a-InGaZnO (In:Ga:Zn = 1:4:1), Zn atom (neighbours O at 1.92, 1.96 and 1.98 Å; H at 1.70 Å; nearest metal Ga at 2.88 Å; 1.7 Å from the defect) at an O vacancy holding one H (charge 0; as H on metal; the missing O was bonded to 1 In, 1 Ga and 1 Zn; nearest metals Ga at 1.7 Å, In at 1.8 Å, Zn at 2.1 Å, Ga at 3.5 Å and Zn at 3.6 Å)
functional: LAK on r2SCAN geometries
remark: not checked against measurements; a learned potential made the glass; it may ionize in a larger cell; the isotropic part lacks core polarization; this form is never the stable one in HSE06
⁶⁷Zn isotropic hyperfine parameter A_iso: 96.0 MHz
smallest-magnitude principal component of the zinc-67 hyperfine interaction: 90.0 MHz
intermediate-magnitude ⁶⁷Zn A-tensor principal component: 90.0 MHz
principal ⁶⁷Zn hyperfine coupling constant of largest magnitude: 108 MHz

amorphous InGaZnO4 with a low mass density of 5.24 g cm⁻³, Zn atom (neighbours O at 1.97, 2.02, 2.04 and 2.09 Å; H at 1.74 Å; nearest metal In at 2.99 Å; 1.74 Å from the defect) at interstitial H (charge 0; as H on metal; nearest metals Zn at 1.7 Å, Zn at 2.3 Å, Zn at 2.9 Å, Ga at 3.1 Å and In at 3.4 Å)
functional: HSE06 on r2SCAN geometries
remark: a learned potential made the glass; the isotropic part lacks core polarization; this form is never the stable one in HSE06
⁶⁷Zn isotropic hyperfine parameter A_iso: 5.3 MHz
smallest-magnitude principal component of the zinc-67 hyperfine interaction: -0.1 MHz
intermediate-magnitude ⁶⁷Zn A-tensor principal component: -10.0 MHz
principal ⁶⁷Zn hyperfine coupling constant of largest magnitude: 26.1 MHz

amorphous In-Ga-Zn oxide (In:Ga:Zn = 1:2:1), Zn atom (neighbours O at 1.95, 1.95, 2.13 and 2.28 Å; nearest metal Zn at 2.93 Å; 2.0 Å from the defect) at an O vacancy (charge +1; the missing O was bonded to 1 In, 1 Ga and 1 Zn; nearest metals In at 1.9 Å, Zn at 2.0 Å, Ga at 2.7 Å, Zn at 3.4 Å and Ga at 3.5 Å)
functional: r2SCAN meta-GGA
remark: not checked against measurements; a learned potential made the glass; it may ionize in a larger cell; the isotropic part lacks core polarization; this form is never the stable one in HSE06
⁶⁷Zn isotropic hyperfine parameter A_iso: 147 MHz
smallest-magnitude principal component of the zinc-67 hyperfine interaction: 142 MHz
intermediate-magnitude ⁶⁷Zn A-tensor principal component: 142 MHz
principal ⁶⁷Zn hyperfine coupling constant of largest magnitude: 155 MHz

a-InGaZnO (In:Ga:Zn = 1:3:2), Zn atom (neighbours O at 1.93, 2.05 and 2.08 Å; nearest metal Zn at 2.82 Å; 2.65 Å from the defect) with the most spin in its sphere at an O vacancy holding one H (charge 0; as H on metal; the missing O was bonded to 2 Ga and 1 Zn; nearest metals Ga at 1.8 Å, Ga at 1.9 Å, Zn at 2.6 Å, Ga at 3.5 Å and Zn at 3.6 Å)
functional: HSE06 on r2SCAN geometries
remark: not checked against measurements; a learned potential made the glass; the isotropic part lacks core polarization; this form is never the stable one in HSE06
⁶⁷Zn isotropic hyperfine parameter A_iso: 425 MHz
smallest-magnitude principal component of the zinc-67 hyperfine interaction: 415 MHz
intermediate-magnitude ⁶⁷Zn A-tensor principal component: 416 MHz
principal ⁶⁷Zn hyperfine coupling constant of largest magnitude: 446 MHz

a-InGaZnO (In:Ga:Zn = 1:1:2), Zn atom (neighbours O at 1.94, 1.97, 2.00, 2.23 and 2.45 Å; nearest metal Zn at 2.82 Å; 5.32 Å from the defect) at an O vacancy holding one H (charge 0; as H on metal; the missing O was bonded to 1 In, 1 Ga and 2 Zn; nearest metals Ga at 1.8 Å, Zn at 2.3 Å, In at 2.5 Å, Zn at 2.5 Å and Ga at 3.4 Å)
functional: LAK on r2SCAN geometries
remark: not checked against measurements; a learned potential made the glass; the isotropic part lacks core polarization; this form is never the stable one in HSE06
⁶⁷Zn isotropic hyperfine parameter A_iso: 7.3 MHz
smallest-magnitude principal component of the zinc-67 hyperfine interaction: 6.2 MHz
intermediate-magnitude ⁶⁷Zn A-tensor principal component: 6.8 MHz
principal ⁶⁷Zn hyperfine coupling constant of largest magnitude: 8.9 MHz

amorphous InZnO_x (In/Zn = 1/1), Zn atom (neighbours O at 1.95, 1.99, 2.04 and 2.09 Å; nearest metal Zn at 2.80 Å; 2.08 Å from the defect) at an O vacancy (charge +1; the missing O was bonded to 2 In and 1 Zn; nearest metals In at 2.0 Å, Zn at 2.1 Å, In at 2.2 Å, In at 3.1 Å and In at 3.3 Å)
functional: HSE06 on r2SCAN geometries
remark: not checked against measurements; a learned potential made the glass; it may ionize in a larger cell; the isotropic part lacks core polarization; this form is never the stable one in HSE06
⁶⁷Zn isotropic hyperfine parameter A_iso: 18.1 MHz
smallest-magnitude principal component of the zinc-67 hyperfine interaction: 15.8 MHz
intermediate-magnitude ⁶⁷Zn A-tensor principal component: 16.2 MHz
principal ⁶⁷Zn hyperfine coupling constant of largest magnitude: 22.2 MHz

amorphous GaZnO_x (Ga/Zn = 1/1), Zn atom (neighbours O at 1.90, 1.93 and 1.94 Å; nearest metal Ga at 2.82 Å; 2.62 Å from the defect) at an O vacancy (charge +1; the missing O was bonded to 2 Ga and 1 Zn; nearest metals Ga at 1.8 Å, Ga at 1.9 Å, Zn at 2.6 Å, Ga at 3.5 Å and Ga at 3.8 Å)
functional: HSE06 on r2SCAN geometries
remark: not checked against measurements; a learned potential made the glass; the isotropic part lacks core polarization; this form is never the stable one in HSE06
⁶⁷Zn isotropic hyperfine parameter A_iso: -2.1 MHz
smallest-magnitude principal component of the zinc-67 hyperfine interaction: -1.3 MHz
intermediate-magnitude ⁶⁷Zn A-tensor principal component: -2.4 MHz
principal ⁶⁷Zn hyperfine coupling constant of largest magnitude: -2.7 MHz

amorphous GaZnO_x (Ga/Zn = 5/1), Zn atom (neighbours O at 1.92, 1.94 and 1.97 Å; nearest metal Ga at 3.10 Å; 4.38 Å from the defect) at an O vacancy (charge +1; the missing O was bonded to 3 Ga and 1 Zn; nearest metals Ga at 1.6 Å, Zn at 2.2 Å, Ga at 2.5 Å, Ga at 2.5 Å and Ga at 3.2 Å)
functional: r2SCAN meta-GGA
remark: not checked against measurements; a learned potential made the glass; the isotropic part lacks core polarization; this form is never the stable one in HSE06
⁶⁷Zn isotropic hyperfine parameter A_iso: 37.6 MHz
smallest-magnitude principal component of the zinc-67 hyperfine interaction: 36.3 MHz
intermediate-magnitude ⁶⁷Zn A-tensor principal component: 36.9 MHz
principal ⁶⁷Zn hyperfine coupling constant of largest magnitude: 39.5 MHz